Computed values

1. gas-phase reaction Al(CH3CH(CH3)O)(N(CH3)2)2 → Al(CH3CH(CH3)O)(N(CH3)2) + N(CH3)2: ωB97M-V//PBE0-D3(BJ) (remark: not checked against measurements) molar reaction enthalpy at 298 K 390.7 kJ mol⁻¹
2. gas-phase reaction Y(MeCp)3 + NH3 → Y(MeCp)2(NH2) + MeCpH: ωB97M(2)//PBE0-D3(BJ) (remark: not checked against measurements) enthalpy change of the reaction at 298 K 85.1 kJ mol⁻¹
3. gas-phase reaction GeH3(CF3) → GeH2 + CHF3: r2SCAN-D4//PBE0-D3(BJ) (remark: not checked against measurements) enthalpy change of the reaction at 298 K 135.2 kJ mol⁻¹
4. gas-phase oxidative-addition pathway from IrCl(CO)3 + HCl to IrHCl2(CO)3: PBE0-D3(BJ)//ωB97X-D3(BJ) (remark: the same calculation in ωB97M-V missed its lab check on transition metals' reaction enthalpies; the path may end in a higher isomer of the product) ΔH of reaction at 298 K -20.0 kJ mol⁻¹